DFT results

We ran r2SCAN+rVV10 shifted to the HSE06 gap on CuInTe2 (I-42d, No. 122) and found that its refractive index perpendicular to the c axis at 589 nm is 4.08 and its RI at 589 nm (along c) is 4.07. In the lab, it shows a refractive index of 3.05 (300 K, long-wavelength limit).

When KNaCu2Se2 (P-3m1) is calculated with r2SCAN shifted to the HSE06 gap, the refractive index perpendicular to the c axis at 589 nm is 2.80 and the RI at 589 nm (along c) is 2.19.

When Pa6UN12 (R-3, No. 148) is calculated with r2SCAN shifted to the HSE06 gap, the refractive index perpendicular to the c axis at 589 nm is 3.19 and the RI at 589 nm (along c) is 3.13.

When NaCaPS4 (P21/m, No. 11) is calculated with r2SCAN shifted to the HSE06 gap, the refractive index n for 589 nm light polarised at 31° to the c axis is 2.14, the real part of the refractive index for E ∥ b at 589 nm is 2.16 and the RI at 589 nm (vibration direction 16° from a) is 2.19.